Formula	System	Theory	Remark	Segregation energy from a substitutional site in bulk Al (negative if bound) (most stable site) [eV]
Cu-doped Al Σ5 (210)[001] symmetric tilt grain boundary (fcc)	0.89 nm² per solute atom	GGA-PBEsol	the same calculation in r2SCAN missed its lab check	-0.61